PtPd2 (#164); optB88-vdW; DOS near E_F (about ±0.2 eV) 2.062 states/eV per atom; mean magnitude of the group velocity on the Fermi surface 2.865 10⁵ m/s
Sn5Ge2Si3 (R3m); DFT (LDA); E_form 0.17 eV/atom